Computed values

Zr4N (Pm-3m); PBEsol (remark: without LO-TO splitting); top zone-centre optical mode: 494 1/cm
D03 Cu3Al, uniaxial strain ∥ [111]: +0.5%; CHGNet 0.3.0 (machine-learned potential); strain energy Es: 0.142 meV/atom; uniaxial stress σ (positive in tension): 0.706 GPa